Simulation summary

Compound, Space group, Case, Functional, Result
As2 Fe1, I4/mcm, -, PET-OMat-S (machine-learned potential), lowest Γ-point phonon frequency excluding acoustic modes (imaginary reported as negative) 100.8 cm-1
WTaSi2, P-6m2, -, GGA-PBEsol, lowest Γ-point phonon frequency excluding acoustic modes (imaginary reported as negative) 128.7 cm-1
Cu3 Ir1 Mg2, R-3m, -, SevenNet-0 (machine-learned potential), lowest Γ-point phonon frequency excluding acoustic modes (imaginary reported as negative) 70.83 cm-1
Hf1 Mg2 O4, Fd-3m, at 4 GPa, r²SCAN, lowest Γ-point phonon frequency excluding acoustic modes (imaginary reported as negative) 129.0 cm-1; average lattice thermal conductivity at 300 K 21.59 W/m-K; average lattice thermal conductivity of the isotopically pure crystal at 300 K 21.97 W/m-K
C1 Hf4, Pm-3m, -, HSE, lowest Γ-point phonon frequency excluding acoustic modes (imaginary reported as negative) -70.19 cm-1
Cl6 Pt1 S2, P-1, at 6 GPa, r²SCAN+D3(BJ), lowest Γ-point phonon frequency excluding acoustic modes (imaginary reported as negative) 76.85 cm-1
Ag1 Cs1 Po1, P4/nmm, "+3% biaxial strain in the (001) plane, other dimensions held", HSE, lowest Γ-point phonon frequency excluding acoustic modes (imaginary reported as negative) 25.80 cm-1
Au1 Ba3 Ca1, Pm-3m, -, GGA-PBEsol, lowest Γ-point phonon frequency excluding acoustic modes (imaginary reported as negative) 44.07 cm-1; electron-phonon coupling parameter 0.210; electronic mean free path at T = 300 K 8.695 nm
Cu1 K1 O1, I4/mmm, -1.5% biaxial strain in the (001) plane, HSE, lowest Γ-point phonon frequency excluding acoustic modes (imaginary reported as negative) 60.32 cm-1
Hf1 Li1 Rh1 Si1, F-43m, -, vdW-DF3-opt1, lowest Γ-point phonon frequency excluding acoustic modes (imaginary reported as negative) 193.0 cm-1
Cd4 S5 Se3 Zn4, R3m, -, GGA-PBEsol, lowest Γ-point phonon frequency excluding acoustic modes (imaginary reported as negative) 20.41 cm-1
MnNi4, Immm, -, GGA-PBEsol, lowest Γ-point phonon frequency excluding acoustic modes (imaginary reported as negative) 124.3 cm-1
Br4 Fe1 Li1, I-4, -, GGA-PBEsol, lowest Γ-point phonon frequency excluding acoustic modes (imaginary reported as negative) 32.69 cm-1
In5GaAs3Sb3, P3m1, -, r²SCAN, lowest Γ-point phonon frequency excluding acoustic modes (imaginary reported as negative) 25.06 cm-1; average lattice thermal conductivity at 300 K 7.467 W/m-K; lattice contribution to the thermal conductivity normal to the c axis at 300 K 7.933 W/m-K; average lattice thermal conductivity of the isotopically pure crystal at 300 K 7.491 W/m-K
C49 ZrSi2, -, -1% biaxial strain in the (001) plane, HSE, lowest Γ-point phonon frequency excluding acoustic modes (imaginary reported as negative) 158.4 cm-1
Cl6 Cu2 In1 Tl1, R-3, at 2 GPa, PET-OMat-S (machine-learned potential), lowest Γ-point phonon frequency excluding acoustic modes (imaginary reported as negative) 35.02 cm-1